{"formula": "VC", "sg": "Fm-3m, No. 225", "case": "fluorine in an interstitial position, most stable site, F takes a site of C and pushes that atom out, F next to 6 V and 4 C, host C displaced off the lattice sites, F taken from F2 gas", "xc": "r2SCAN", "remark": "not checked against measurements; run without spin, though r2SCAN would give the crystal moments", "solution energy without ZPE correction [eV]": -0.11, "solution energy E_sol including zero-point energy [eV]": -0.09}
{"formula": "Rh atom inserted into amorphous GeSe", "case": "charge -1, Fermi level at mid-gap, mean over cells' lowest sites", "xc": "r2SCAN", "remark": "not checked against measurements; a learned potential made the glass; charge or spin leaves the guest in some cells", "formation energy in the Rh-rich limit (bulk Rh reference) [eV]": -0.84, "insertion energy relative to an isolated Rh atom [eV]": -6.25}
{"formula": "RhSi", "sg": "Pnma, No. 62", "case": "phosphorus trapped by the rhodium vacancy, P next to 5 Rh and 3 Si, one Si atom moved from its own site to a site of Rh, including the vacancy's formation, P taken from P2 gas, removed Rh referred to the pure element", "xc": "PBEsol on rescaled r2SCAN geometries", "remark": "not checked against measurements", "solution energy without ZPE correction [eV]": 1.73, "ZPE-corrected solution energy (ZPE from r2SCAN) [eV]": 1.77}
{"formula": "MoN", "sg": "Pnma", "case": "In on N's site", "xc": "r2SCAN", "remark": "not checked against measurements; the perfect host can distort, which makes this less sure", "E_sol(In) vs. bulk In and N2 [eV]": 9.59}
{"formula": "additional W atom in carbon-doped oxide (SiCOH) with one methyl per Si atom", "case": "charge 0, mean over cells' lowest sites", "xc": "HSE06 on r2SCAN geometries", "remark": "not checked against measurements; the glass is a bond-switching model", "insertion energy relative to an isolated W atom [eV]": -2.53}
{"formula": "TiSi2", "sg": "Cmcm", "case": "K on Ti's site, rich limits set by the pure elements or spontaneous vacancies, ignoring other compounds", "xc": "RPBE on r2SCAN geometries", "remark": "not checked against measurements", "defect formation energy of dissolved K, Ti-rich chemical potentials, bulk K reference [eV]": 5.91, "defect formation energy of dissolved K, Si-rich chemical potentials, bulk K reference [eV]": 4.53}
{"formula": "Ti2AlC", "sg": "P63/mmc", "case": "Zn on Al's site", "xc": "optB86b-vdW on r2SCAN geometries", "remark": "not checked against measurements", "heat of solution of zinc (references: bulk Zn and bulk Al) [eV]": 0.70}
{"formula": "VN", "sg": "P-6m2", "case": "interstitial Pt", "xc": "r2SCAN", "remark": "not checked against measurements; it pushes an atom of V off its site", "Pt defect formation energy (reference: elemental bulk Pt) [eV]": 14.06}